First-principles data

HSE06 on r2SCAN geometries predicts that an O atom (bonded to 1 In and 3 Zn; 3.28 Å from the defect) at an O vacancy (charge 0; the missing O was bonded to 1 In, 1 Ga and 1 Zn; nearest metals In at 1.6 Å, Ga at 1.7 Å, Zn at 1.8 Å, In at 3.7 Å and Zn at 4.0 Å) in low-density a-InGaZnO4 (ρ = 4.75 g/cm³) (remark: such values missed their lab check; a learned potential made the glass) has a quadrupole coupling C_Q of ¹⁷O of 1.89 MHz.